Computed values

compound; symmetry; theory; result
Sr₃Mg₂As₄ (strontium magnesium arsenide); C2/m; r²SCAN; average distance d_avg from Sr to the 6 nearest atoms 3.252 angstrom
Ba₃Sr₃Se₂Te₄; C2; r²SCAN; "average distance d_avg from Sr to the 6 nearest atoms 3.348 angstrom; average distance d_avg from Ba to the 6 nearest atoms 3.415 angstrom"
BaSr₄Te₅ (barium strontium telluride); C2/m; PBEsol; average distance d_avg from Sr to the 6 nearest atoms 3.320 angstrom
Sr₂Sn₃O₈ (strontium tin oxide); C2/m; r²SCAN; average distance d_avg from Sr to the 6 nearest atoms 2.537 angstrom
BaSrHf₃S₈ (barium strontium hafnium sulfide); Cm; r²SCAN; "average distance d_avg from Sr to the 6 nearest atoms 3.007 angstrom; average distance d_avg from Ba to the 6 nearest atoms 3.085 angstrom"
BaSrGe₄P₄; P2/m; r2SCAN+rVV10; "average distance d_avg from Sr to the 6 nearest atoms 3.072 angstrom; average distance d_avg from Ba to the 6 nearest atoms 3.128 angstrom"
K₂BaSrI₆ (potassium barium strontium iodide); C2/m; r²SCAN; "average distance d_avg from Sr to the 6 nearest atoms 3.298 angstrom; average distance d_avg from Ba to the 6 nearest atoms 3.441 angstrom"
BaSr₃CaO₅ (barium strontium calcium oxide); Cm; r²SCAN; "average distance d_avg from Sr to the 6 nearest atoms 2.585 angstrom; average distance d_avg from Ca to the 6 nearest atoms 2.498 angstrom"
BaSrCa2Zn2Te6; Amm2; r²SCAN; average distance d_avg from Sr to the 6 nearest atoms 3.429 angstrom